First-principles data

LAK on r2SCAN geometries run on amorphous In-Ga-Zn oxide (In:Ga:Zn = 1:2:1), O atom (bonded to 2 In and 2 Ga; to 2 In and 1 Ga without the defect; 3.05 Å from the defect) at an O vacancy with two H 2.2 and 4.7 Å away (charge +2; as one H on metal and a hydroxyl; the missing O was bonded to 2 In, 1 Ga and 1 Zn; the metals nearest to the vacant site are Zn at 2.0 Å, Ga at 2.1 Å, In at 2.5 Å, In at 2.9 Å and Ga at 3.2 Å) (remark: such values missed their lab check; a learned potential made the glass) finished: quadrupole coupling C_Q of ¹⁷O = -3.25 MHz
r2SCAN run on In-Ga-Zn oxide (amorphous, 1:4:1 metal atomic ratio), O atom (bonded to 3 Ga at 1.83 to 1.97 Å) (the lower in coupling of 2 such), no defects, quench #7 (remark: such values missed their lab check; a learned potential made the glass) finished: quadrupole coupling C_Q of ¹⁷O = 3.73 MHz, field-gradient asymmetry η = 0.58
r2SCAN run on In-Ga-O in the amorphous phase (In:Ga at. ratio 1:1), O atom (bonded to 1 In and 2 Ga; 2.96 Å from the defect) at an O vacancy holding one H (charge +1; as H on metal; the missing O was bonded to 1 In and 2 Ga; nearest metals Ga at 1.9 Å, In at 2.3 Å, Ga at 2.8 Å, In at 3.5 Å and In at 3.6 Å) (remark: such values missed their lab check; a learned potential made the glass) finished: quadrupole coupling C_Q of ¹⁷O = 3.68 MHz, field-gradient asymmetry η = 0.42
r2SCAN run on amorphous Ga-Zn oxide (Ga:Zn = 1:2), O atom (neighbours Ga at 1.84 Å (which has 4 O), Zn at 1.92 Å (4 O), Zn at 2.15 Å (4 O), Zn at 2.32 Å (4 O); 2.53 Å from the defect) at an O vacancy holding one H (charge +1; as H on metal; the missing O was bonded to 4 Zn; nearest metals Zn at 1.7 Å, Zn at 2.0 Å, Zn at 2.2 Å, Zn at 2.7 Å and Zn at 3.2 Å) (remark: such values missed their lab check; a learned potential made the glass; the sign means little, as η is near 1) finished: quadrupole coupling C_Q of ¹⁷O = 2.75 MHz, field-gradient asymmetry η = 0.98
r2SCAN run on In-Ga-O in the amorphous phase (In:Ga at. ratio 3:1), O atom (bonded to 2 In and 1 Ga at 1.88 to 2.13 Å), no defects, quench #8 (remark: such values missed their lab check; a learned potential made the glass) finished: quadrupole coupling C_Q of ¹⁷O = 3.49 MHz, field-gradient asymmetry η = 0.73
HSE06 on r2SCAN geometries run on amorphous In-Zn oxide (In:Zn = 1:2), O atom (bonded to 3 In and 1 Zn; 3.25 Å from the defect) at interstitial H (charge +1; as a hydroxyl; nearest metals Zn at 2.4 Å, Zn at 2.4 Å, Zn at 2.5 Å, Zn at 2.6 Å and In at 2.8 Å) (remark: such values missed their lab check; a learned potential made the glass) finished: quadrupole coupling C_Q of ¹⁷O = -2.31 MHz
HSE06 on r2SCAN geometries run on Ga-Zn-O in the amorphous phase (Ga:Zn at. ratio 5:1), O atom (bonded to 3 Ga; 3.93 Å from the defect) at interstitial H (charge +1; as a hydroxyl; nearest metals Ga at 2.4 Å, Ga at 2.4 Å, Ga at 2.8 Å, Zn at 2.9 Å and Ga at 3.0 Å) (remark: such values missed their lab check; a learned potential made the glass) finished: quadrupole coupling C_Q of ¹⁷O = 6.49 MHz
r2SCAN run on Ga-Zn-O in the amorphous phase (Ga:Zn at. ratio 1:5), O atom (bonded to 4 Zn at 1.91 to 1.98 Å), no defects, quench #6 (remark: such values missed their lab check; a learned potential made the glass) finished: quadrupole coupling C_Q of ¹⁷O = 1.01 MHz, field-gradient asymmetry η = 0.87
LAK on r2SCAN geometries run on Ga-Zn-O in the amorphous phase (Ga:Zn at. ratio 1:1), O atom (bonded to 3 Ga; 3.13 Å from the defect) at an O vacancy (charge +2; the missing O was bonded to 2 Ga and 1 Zn; nearest metals Ga at 1.7 Å, Ga at 2.0 Å, Zn at 2.3 Å, Ga at 2.6 Å and Ga at 2.7 Å) (remark: such values missed their lab check; a learned potential made the glass) finished: quadrupole coupling C_Q of ¹⁷O = 5.71 MHz
r2SCAN run on InGaZnO4 (amorphous, low density, 4.75 g/cm³), O atom (bonded to 2 In, 1 Ga and 1 Zn; 3.27 Å from the defect) at an O vacancy (charge 0; the missing O was bonded to 2 In and 1 Ga; nearest metals Ga at 1.4 Å, In at 2.0 Å, In at 2.0 Å, Ga at 3.1 Å and Zn at 3.1 Å) (remark: such values missed their lab check; a learned potential made the glass) finished: quadrupole coupling C_Q of ¹⁷O = 4.16 MHz, field-gradient asymmetry η = 0.37
LAK on r2SCAN geometries run on In-Ga-Zn oxide (amorphous, 2:1:3 metal atomic ratio), O atom (bonded to 1 In, 1 Ga and 1 Zn; to 1 In, 1 Ga and 2 Zn without the defect; 3.36 Å from the defect) at an O vacancy (charge +2; the missing O was bonded to 2 In and 1 Zn; nearest metals Zn at 2.3 Å, In at 2.3 Å, In at 2.8 Å, In at 3.1 Å and In at 3.2 Å) (remark: such values missed their lab check; a learned potential made the glass) finished: quadrupole coupling C_Q of ¹⁷O = 4.54 MHz
HSE06 on r2SCAN geometries run on In-Ga-Zn oxide (amorphous, 3:1:1 metal atomic ratio), O atom (bonded to 3 In and 1 Ga; 3.43 Å from the defect) at an O vacancy (charge +2; the missing O was bonded to 2 In and 1 Ga; nearest metals Ga at 1.7 Å, In at 2.1 Å, In at 2.3 Å, In at 3.2 Å and Ga at 3.3 Å) (remark: such values missed their lab check; a learned potential made the glass) finished: quadrupole coupling C_Q of ¹⁷O = -2.96 MHz
LAK on r2SCAN geometries run on In-Ga-Zn oxide (amorphous, 10:1:1 metal atomic ratio), O atom (of a hydroxyl; neighbours In at 2.13 Å (which has 5 O), In at 2.16 Å (6 O); H at 0.986 Å; 0.99 Å from the defect) at interstitial H (charge -1; as a hydroxyl; nearest metals In at 2.4 Å, In at 2.5 Å, In at 2.7 Å, In at 2.9 Å and Ga at 3.2 Å) (remark: such values missed their lab check; a learned potential made the glass; it may ionize in a larger cell; metals trap two of the electrons, and in HSE06 such forms are almost never as stable as charge +1; includes a lasting rearrangement of the glass) finished: quadrupole coupling C_Q of ¹⁷O = -4.51 MHz, field-gradient asymmetry η = 0.54
r2SCAN run on In-Ga-Zn oxide (amorphous, 2:3:1 metal atomic ratio), O atom (of a hydroxyl; neighbours Ga at 1.93 Å (which has 4 O), Ga at 2.17 Å (5 O); H at 0.971 Å; 0.97 Å from the defect) at interstitial H (charge +1; as a hydroxyl; nearest metals Ga at 2.4 Å, Ga at 2.7 Å, Ga at 2.7 Å, Ga at 3.4 Å and In at 3.5 Å) (remark: such values missed their lab check; a learned potential made the glass) finished: quadrupole coupling C_Q of ¹⁷O = -5.78 MHz, field-gradient asymmetry η = 0.56
HSE06 on r2SCAN geometries run on Ga-Zn-O in the amorphous phase (Ga:Zn at. ratio 2:1), O atom (bonded to 2 Ga and 1 Zn; to 2 Ga without the defect; 3.54 Å from the defect) at interstitial H (charge -1; as H on metal; nearest metals Ga at 1.6 Å, Zn at 2.1 Å, Ga at 2.3 Å, Ga at 2.9 Å and Ga at 3.1 Å) (remark: such values missed their lab check; a learned potential made the glass; usually not the lowest form at this charge; includes a lasting rearrangement of the glass) finished: quadrupole coupling C_Q of ¹⁷O = 3.62 MHz
r2SCAN run on In-Zn-O in the amorphous phase (In:Zn at. ratio 1:3), O atom (bonded to 2 In and 2 Zn; 3.37 Å from the defect) at an O vacancy (charge +2; the missing O was bonded to 1 In and 3 Zn; nearest metals Zn at 2.1 Å, Zn at 2.1 Å, In at 2.5 Å, Zn at 2.8 Å and In at 3.3 Å) (remark: such values missed their lab check; a learned potential made the glass) finished: quadrupole coupling C_Q of ¹⁷O = 3.75 MHz, field-gradient asymmetry η = 0.75
LAK on r2SCAN geometries run on In-Ga-O in the amorphous phase (In:Ga at. ratio 1:2), O atom (bonded to 1 In and 3 Ga; to 2 In and 2 Ga without the defect; 3.79 Å from the defect) at an O vacancy (charge +2; the missing O was bonded to 2 In and 1 Ga; nearest metals In at 1.6 Å, Ga at 2.6 Å, In at 2.6 Å, Ga at 3.1 Å and Ga at 3.6 Å) (remark: such values missed their lab check; a learned potential made the glass; includes a lasting rearrangement of the glass) finished: quadrupole coupling C_Q of ¹⁷O = -3.05 MHz
r2SCAN run on In-Ga-Zn oxide (amorphous, 4:1:1 metal atomic ratio), O atom (bonded to 2 In and 1 Ga; 2.98 Å from the defect) at an O vacancy holding two H (charge +2; as one H on metal and a hydroxyl; the missing O was bonded to 3 In and 1 Zn; nearest metals In at 2.1 Å, In at 2.3 Å, Zn at 2.3 Å, In at 2.6 Å and Ga at 3.3 Å) (remark: such values missed their lab check; a learned potential made the glass) finished: quadrupole coupling C_Q of ¹⁷O = 5.95 MHz, field-gradient asymmetry η = 0.15
LAK on r2SCAN geometries run on In-Ga-Zn oxide (amorphous, 1:3:6 metal atomic ratio), O atom (bonded to 4 Zn; 2.83 Å from the defect) at interstitial H (charge -1; as H on metal; nearest metals In at 1.8 Å, Zn at 1.9 Å, Zn at 2.5 Å, Zn at 3.0 Å and Zn at 3.0 Å) (remark: such values missed their lab check; a learned potential made the glass; usually not the lowest form at this charge) finished: quadrupole coupling C_Q of ¹⁷O = -1.37 MHz
HSE06 on r2SCAN geometries run on In-Ga-O in the amorphous phase (In:Ga at. ratio 2:1), O atom (of a hydroxyl; neighbours Ga at 1.94 Å (which has 5 O), In at 2.26 Å (4 O), In at 2.50 Å (6 O); H at 0.983 Å; 0.98 Å from the defect) at interstitial H (charge -1; as a hydroxyl; nearest metals Ga at 2.5 Å, In at 2.7 Å, In at 2.8 Å, In at 3.0 Å and In at 3.1 Å) (remark: such values missed their lab check; a learned potential made the glass; it may ionize in a larger cell; metals trap two of the electrons, and in HSE06 such forms are almost never as stable as charge +1; includes a lasting rearrangement of the glass) finished: quadrupole coupling C_Q of ¹⁷O = -5.85 MHz, field-gradient asymmetry η = 0.34
r2SCAN run on In-Zn-O in the amorphous phase (In:Zn at. ratio 2:1), O atom (bonded to 2 In and 1 Zn at 2.01 to 2.15 Å), no defects, quench #6 (remark: such values missed their lab check; a learned potential made the glass) finished: quadrupole coupling C_Q of ¹⁷O = 5.06 MHz, field-gradient asymmetry η = 0.67
r2SCAN run on amorphous In-Ga-Zn oxide (In:Ga:Zn = 2:1:2), O atom (bonded to 2 In and 1 Zn; to 2 In, 1 Ga and 1 Zn without the defect; 3.25 Å from the defect) at an O vacancy holding two H (charge +2; as one H on metal and a hydroxyl; the missing O was bonded to 3 In and 1 Zn; nearest metals Zn at 1.9 Å, In at 2.1 Å, In at 2.2 Å, Ga at 3.7 Å and In at 3.8 Å) (remark: such values missed their lab check; a learned potential made the glass; the sign means little, as η is near 1) finished: quadrupole coupling C_Q of ¹⁷O = -3.70 MHz, field-gradient asymmetry η = 0.92
HSE06 on r2SCAN geometries run on In-Ga-Zn oxide (amorphous, 1:1:2 metal atomic ratio), O atom (bonded to 1 In, 2 Ga and 1 Zn; 3.16 Å from the defect) at interstitial H (charge -1; as a hydroxyl; nearest metals Zn at 2.5 Å, Ga at 2.5 Å, Zn at 2.6 Å, Ga at 2.7 Å and Zn at 2.8 Å) (remark: such values missed their lab check; a learned potential made the glass; metals trap two of the electrons, and in HSE06 such forms are almost never as stable as charge +1; includes a lasting rearrangement of the glass) finished: quadrupole coupling C_Q of ¹⁷O = -2.92 MHz
r2SCAN run on In-Ga-Zn oxide (amorphous, 5:1:3 metal atomic ratio), O atom (bonded to 1 In, 1 Ga and 1 Zn; 2.67 Å from the defect) at an O vacancy holding one H (charge +1; as H on metal; the missing O was bonded to 1 In, 1 Ga and 1 Zn; nearest metals Ga at 1.7 Å, Zn at 1.8 Å, In at 2.3 Å, Zn at 3.4 Å and In at 3.5 Å) (remark: such values missed their lab check; a learned potential made the glass) finished: quadrupole coupling C_Q of ¹⁷O = 4.27 MHz, field-gradient asymmetry η = 0.51
HSE06 on r2SCAN geometries run on In-Ga-O in the amorphous phase (In:Ga at. ratio 1:5), O atom (bonded to 1 In and 2 Ga; 2.96 Å from the defect) at interstitial H (charge -1; as H on metal; nearest metals Ga at 1.6 Å, Ga at 2.1 Å, In at 2.9 Å, Ga at 3.0 Å and Ga at 3.0 Å) (remark: such values missed their lab check; a learned potential made the glass; usually not the lowest form at this charge) finished: quadrupole coupling C_Q of ¹⁷O = 4.10 MHz
HSE06 on r2SCAN geometries run on amorphous In-Ga-Zn oxide (In:Ga:Zn = 3:2:1), O atom (bonded to 1 In and 2 Zn; 3.78 Å from the defect) at interstitial H (charge +1; as a hydroxyl; nearest metals Ga at 2.4 Å, Zn at 2.4 Å, Zn at 2.6 Å, In at 2.6 Å and In at 2.7 Å) (remark: such values missed their lab check; a learned potential made the glass) finished: quadrupole coupling C_Q of ¹⁷O = 6.64 MHz
r2SCAN run on amorphous In-Zn oxide (In:Zn = 5:1), O atom (bonded to 3 In and 1 Zn; 3.18 Å from the defect) at an O vacancy holding two H (charge 0; as two H on metals; the missing O was bonded to 3 In; nearest metals In at 1.8 Å, In at 2.3 Å, In at 2.4 Å, In at 3.1 Å and In at 3.3 Å) (remark: such values missed their lab check; a learned potential made the glass) finished: quadrupole coupling C_Q of ¹⁷O = 2.21 MHz, field-gradient asymmetry η = 0.79
HSE06 on r2SCAN geometries run on In-Ga-Zn oxide (amorphous, 3:1:2 metal atomic ratio), O atom (of a hydroxyl; neighbours Zn at 1.95 Å (which has 4 O), In at 2.26 Å (5 O), In at 2.47 Å (7 O); H at 0.972 Å; 0.97 Å from the defect) at interstitial H (charge -1; as a hydroxyl; nearest metals Zn at 2.6 Å, In at 2.8 Å, Ga at 2.8 Å, In at 2.8 Å and Zn at 2.9 Å) (remark: such values missed their lab check; a learned potential made the glass; it may ionize in a larger cell; metals trap two of the electrons, and in HSE06 such forms are almost never as stable as charge +1) finished: quadrupole coupling C_Q of ¹⁷O = -6.99 MHz, field-gradient asymmetry η = 0.14
LAK on r2SCAN geometries run on In-Ga-Zn oxide (amorphous, 1:3:2 metal atomic ratio), O atom (bonded to 1 In, 1 Ga and 2 Zn; 3.26 Å from the defect) at an O vacancy (charge +2; the missing O was bonded to 2 Ga and 1 Zn; nearest metals Ga at 1.9 Å, Zn at 2.1 Å, Ga at 2.6 Å, Ga at 3.2 Å and Zn at 3.3 Å) (remark: such values missed their lab check; a learned potential made the glass) finished: quadrupole coupling C_Q of ¹⁷O = 3.51 MHz
LAK on r2SCAN geometries run on amorphous In-Ga-Zn oxide (In:Ga:Zn = 4:2:3), O atom (bonded to 1 In, 1 Ga and 1 Zn; 3.11 Å from the defect) at an O vacancy holding one H (charge -1; as H on metal; the missing O was bonded to 1 In, 1 Ga and 1 Zn; nearest metals Ga at 1.8 Å, Zn at 2.5 Å, In at 2.6 Å, Zn at 3.0 Å and In at 3.5 Å) (remark: such values missed their lab check; a learned potential made the glass; it may ionize in a larger cell; metals trap two of the electrons, and in HSE06 such forms are almost never as stable as charge +1) finished: quadrupole coupling C_Q of ¹⁷O = 4.07 MHz